PBEsol+DMFT run on Ti2C (P-3m1, no. 164) finished: largest lasting moment of a d shell in the paramagnet = 0.110 μB, largest instantaneous moment of a d shell = 1.562 μB, mass enhancement of the quasiparticles = 1.132
PBEsol+DMFT run on Mn2AlB2 MAB phase (Cmmm), +2% uniaxial strain along [001], other dimensions held finished: largest lasting moment of a d shell in the paramagnet = 0.554 μB, largest instantaneous moment of a d shell = 1.903 μB, mass enhancement of the quasiparticles = 1.709
PBEsol+DMFT run on TiHf5NiPt (Pmm2, no. 25) finished: largest lasting moment of a d shell in the paramagnet = 0.258 μB, largest instantaneous moment of a d shell = 1.629 μB, mass enhancement of the quasiparticles = 1.078
PBEsol+DMFT run on Ti2Sb2TeSe (Imm2, no. 44) finished: largest lasting moment of a d shell in the paramagnet = 0.080 μB, largest instantaneous moment of a d shell = 1.610 μB, mass enhancement of the quasiparticles = 1.122
PBEsol+DMFT run on PdGaSn (R3m, no. 160) finished: largest lasting moment of a d shell in the paramagnet = 0.000 μB, largest instantaneous moment of a d shell = 0.679 μB, mass enhancement of the quasiparticles = 1.007
PBEsol+DMFT run on VAlO3 (P63/mmc, no. 194) finished: largest lasting moment of a d shell in the paramagnet = 1.958 μB, largest instantaneous moment of a d shell = 2.138 μB
PBEsol+DMFT run on Mn6CoAl (P4/mmm, no. 123) finished: largest lasting moment of a d shell in the paramagnet = 2.082 μB, largest instantaneous moment of a d shell = 2.688 μB
PBEsol+DMFT run on VPd5Te (P4/mmm, no. 123), under uniaxial strain of +1.5% in the [001] direction finished: largest lasting moment of a d shell in the paramagnet = 2.103 μB, largest instantaneous moment of a d shell = 2.632 μB